First-principles data

* Cr(CO)6 on the 2×1 Si(100) surface, each dimer half OH- and half H-terminated, with the OH ends all on one side of the row, molecular adsorbate, areal density 0.85 nm⁻²: r2SCAN+rVV10 (remark: the clean slab may have lower forms) adsorption-induced vacuum level shift 0.03 eV